compound; space group; system; theory; mean electron effective mass [electron masses]
HfGeTi2O8; Pmm2; +2.25% shear strain between [010] and [001]; DFT-LDA; 0.56